First-principles data

TaWMoP3 (P3m1)
functional: PET-MAD-S 1.6 (machine-learned potential)
formation energy per atom: -0.68 eV per atom

monoclinic SnPtS4 (C2/m)
functional: LDA
remark: doubtful: it includes the strain energy of another functional's geometry
formation energy per atom: -0.54 eV per atom

trigonal SnPb2SeTe2 (P-3m1)
functional: r²SCAN
formation energy per atom: -0.48 eV per atom

orthorhombic V2MoRu3Si3 (Amm2)
functional: PET-OMAD-S (machine-learned potential)
formation energy per atom: -0.49 eV per atom